Compound; Case; Theory; Remark; Binding energy (positive if bound) relative to interstitial F 6.0 Å into the Al0.25Ga0.75N (Fermi level at the VBM of Al0.25Ga0.75N) [eV]; Binding energy (positive if bound) relative to interstitial F 6.0 Å into the Al0.25Ga0.75N (Fermi level at mid-gap of Al0.25Ga0.75N) [eV]; Binding energy (positive if bound) relative to interstitial F 6.0 Å into the Al0.25Ga0.75N (Fermi level at the CBM of Al0.25Ga0.75N) [eV]
aluminum dangling bond with three N neighbours plus an added F atom, near the interface of Si₃N₄ grown on the polar faces of Al₀.₂₅Ga₀.₇₅N; 0.7 Å inside Al₀.₂₅Ga₀.₇₅N from interface 1, where its (0001) metal face meets Si₃N₄; HSE; "one site in one model; the site was built around H, so may be tight; a lower structure may be missing; not checked against measurements"; 4.27; 4.27; 3.74